{"formula": "Pnma BaCl2(100) on F-43m GaAs(110), fit 3", "xc": "r²SCAN+rVV10", "W_sep [J/m2]": 0.439, "minimum interfacial distance [Å]": 2.43, "dipole potential step across the interface [eV]": -0.917}
{"formula": "PbI2/PbFI vdW heterojunction", "xc": "HSE06 with r²SCAN's spin-orbit shift", "calculated Eg(PbFI) [eV]": 2.77, "calculated Eg(PbI2) [eV]": 2.54}
{"formula": "I4/mcm RbN3(100) on P-4m2 CdZnTe2(100) [zincblende (110)], fit 3", "xc": "r²SCAN+rVV10", "W_sep [J/m2]": 0.329, "minimum interfacial distance [Å]": 2.39, "dipole potential step across the interface [eV]": -1.53}
{"formula": "Al3Co on amorphous ZrO2", "xc": "r²SCAN with HSE06 band edges", "remark": "a learned potential made the glass; doubtful", "Schottky barrier height for holes [eV]": 4.26}